Calculated properties

PET-MAD-S 1.6 (machine-learned potential) predicts that the (11-20) surface of MoN (space group P63/mmc) (film 4.2 angstroms in thickness) has a surface energy per unit area of 2.6 J/m².

PBEsol+D3(BJ) gives the (100) surface of ordered Si1.5Ge0.5C (space group I-4m2) (film 9.8 angstroms in thickness) (remark: doubtful: it includes the strain energy of another functional's geometry) a surface energy per unit area of 1.5 J/m².

PET-OMAD-S (machine-learned potential) predicts that the (11-20) surface of Pb3GeSn2 (space group P3m1) (film 7.1 angstroms in thickness) has a surface energy per unit area of 0.4 J/m².

DFT (PBEsol) predicts that the (11-20) surface of InGaZnO4 (space group R3m) (film 6.6 angstroms in thickness) has a surface energy per unit area of 1.1 J/m².

TPSS gives the (001) surface of β-TaNO (space group P21/c) (film 7.7 angstroms in thickness) (remark: doubtful: it includes the strain energy of another functional's geometry) a surface energy per unit area of 1.7 J/m².

PET-MAD-S 1.6 (machine-learned potential) gives the (001) surface of SnC (space group Pnnm) (film 7.1 angstroms in thickness) a surface energy per unit area of 0.6 J/m².

AM05 predicts that the (010) surface of ordered W0.5Mo0.5Si2 (space group Cmmm) (film 3.9 angstroms in thickness) (remark: doubtful: it includes the strain energy of another functional's geometry) has a surface energy per unit area of 2.8 J/m².

EAM (force field) gives the (001) surface of AgAl5 (space group P2/m) (film 20.8 angstroms in thickness) a surface energy per unit area of 1.0 J/m².

DFT (PBE) gives the (100) surface of ordered CoGe0.5Si0.5 (space group P21) (film 4.5 angstroms in thickness) a surface energy per unit area of 1.4 J/m².

MACE-MPA-0 (machine-learned potential) predicts that the (11-20) surface of ordered GaP0.6As0.4 (space group R3m) (film 3.9 angstroms in thickness) has a surface energy per unit area of 0.6 J/m².

DFT (PBE) gives the (11-20) surface of TiNbN2 (space group P-6m2) (4.4 Å film) a surface energy per unit area of 2.5 J/m².

MACE-MPA-0 (machine-learned potential) gives the (100) surface of ThCo2Si2 (space group I4/mmm) (film 6.0 angstroms in thickness) a surface energy per unit area of 1.7 J/m².

LDA (VWN) predicts that the (110) surface of TaWMo2 (space group Fm-3m) (9.0 Å film) (remark: doubtful: it includes the strain energy of another functional's geometry) has a surface energy per unit area of 3.3 J/m².

PET-OMAD-S (machine-learned potential) gives the (11-20) surface of NaYS2 (space group R-3m) (film 8.0 angstroms in thickness) a surface energy per unit area of 0.9 J/m².

PET-OMat-S (machine-learned potential) gives the (11-20) surface of Ga3Al2As5 (space group R3m) (8.0 Å film) a surface energy per unit area of 0.6 J/m².

AM05 gives the (100) surface of NiPdSi2 (space group Pmn21) (film 5.1 angstroms in thickness) (remark: doubtful: it includes the strain energy of another functional's geometry) a surface energy per unit area of 1.8 J/m².

PBE+D3(BJ) gives the (11-20) surface of pilsenite (Bi4Te3) (space group R-3m) (8.9 Å film) (remark: doubtful: it includes the strain energy of another functional's geometry) a surface energy per unit area of 0.6 J/m².

DFT-LDA predicts that the (110) surface of ZrSi2 (space group Cmcm) (14.3 Å film) (remark: doubtful: it includes the strain energy of another functional's geometry) has a surface energy per unit area of 2.1 J/m².

DFT (PBE) gives the (110) surface of B2 CoAl (space group Pm-3m) (film 14.1 angstroms in thickness) a surface energy per unit area of 2.1 J/m².

MACE-MPA-0 (machine-learned potential) gives the (010) surface of NbWGeSi3 (space group Amm2) (film 6.9 angstroms in thickness) a surface energy per unit area of 1.6 J/m².

DFT (PBE) gives the (11-20) surface of ScTaC2 (space group R-3m) (film 6.3 angstroms in thickness) (remark: doubtful: it includes the strain energy of another functional's geometry) a surface energy per unit area of 3.1 J/m².

SevenNet-0 (machine-learned potential) gives the (11-20) surface of AgCuAl2 (space group P-6m2) (film 4.3 angstroms in thickness) a surface energy per unit area of 1.0 J/m².

MACE-MPA-0 (machine-learned potential) gives the (010) surface of SiO2 (space group Cc) (film 13.1 angstroms in thickness) a surface energy per unit area of 1.7 J/m². When SiO2 (amorphous) is measured, the mean surface energy is 0.26 J/m² (siloxane (Si-O-Si) surface).

DFT (PBEsol) gives the (100) surface of InGa2Sb3 (space group I-4m2) (film 4.4 angstroms in thickness) a surface energy per unit area of 0.4 J/m².

MACE-MPA-0 (machine-learned potential) predicts that the (110) surface of AgSe (space group F-43m) (film 4.2 angstroms in thickness) has a surface energy per unit area of 0.2 J/m².

EAM (force field) predicts that the (111) surface of alpha-W (film 7.3 angstroms in thickness) has a surface energy per unit area of 3.3 J/m². When W (Im-3m) is measured, the mean surface energy is 2.9 J/m² (crystal-vapour).

r2SCAN meta-GGA predicts that the (001) surface of Ni3In2Bi2 (space group C2/m) (10.5 Å film) has a surface energy per unit area of 0.6 J/m².

RPBE predicts that the (110) surface of antifluorite Li2Se (space group Fm-3m) (4.3 Å film) (remark: doubtful: it includes the strain energy of another functional's geometry) has a surface energy per unit area of 0.4 J/m².

DFT (PBEsol) gives the (11-20) surface of BeGeAs2 (space group R3m) (film 3.9 angstroms in thickness) (remark: doubtful: it includes the strain energy of another functional's geometry) a surface energy per unit area of 0.7 J/m².

DFT (PBE) gives the (10-10) surface of Ti2NbCN2 (space group P-3m1) (film 5.3 angstroms in thickness) a surface energy per unit area of 2.6 J/m².

DFT-LDA gives the (100) surface of Ru3Pt (space group Imm2) (film 8.1 angstroms in thickness) (remark: doubtful: it includes the strain energy of another functional's geometry) a surface energy per unit area of 3.7 J/m².

PBEsol+D3(BJ) predicts that the (100) surface of gamma′-Cu3Al (film 4.2 angstroms in thickness) (remark: doubtful: it includes the strain energy of another functional's geometry) has a surface energy per unit area of 2.4 J/m².